formula, symmetry, case, method, formation energy per atom [eV per atom]
tetragonal V2ZnSi3, P4/mmm, -, DFT (r2SCAN), -0.04
rhombohedral In3MoO6, R3, -, HSEsol, -1.65
monoclinic BiRhRuO6, C2, -, r²SCAN+rVV10, -1.14
LiV2O4 spinel, -, -, DFT (r2SCAN), -2.61
monoclinic CaBiGaO4, P21/c, spin polarization neglected, r²SCAN+U, -2.25
Cd2Sc2O5, C2/m, -, DFT (r2SCAN), -2.67
orthorhombic platinum sesquioxide, Ama2, -, DFT (r2SCAN), -0.46
monoclinic Ga3Ge2, P21/m, -, DFT (r2SCAN), 0.06